Simulation summary

compound & system & theory & remark & polymorph energy of the bulk from which the slab was cut, measured from the monoclinic (P21/c) bulk [meV per cation] \\
\hline
slab model of the orthorhombic Pca21 Hf$_{0.5}$Zr$_{0.5}$O$_{2}$ (011) surface (free-standing, 8 cation layers) & c as the polar axis, Hf layers alternating with Zr layers, each surface carrying 1 adsorbed NH$_{3}$ per 37 Å² & LDA on r2SCAN+rVV10 geometries & not checked against measurements & 43.3 \\
unsupported 5-cation-layer HfO$_{2}$ (100) slab cleaved from the cubic Fm-3m phase & symmetry-restricted, without adsorbates & PBEsol on r2SCAN+rVV10 geometries & not checked against measurements & 203.4 \\
slab model of the tetragonal ZrO$_{2}$ (110) surface (P42/nmc, free-standing, 6 cation layers) & indices w.r.t. 3.6×3.6×5.2 Å cell, O swapped for 2 F on both sides, 2× per side per 26 Å² & one-shot HSE06 on r2SCAN+rVV10 orbitals and geometries & not checked against measurements & 96.6 \\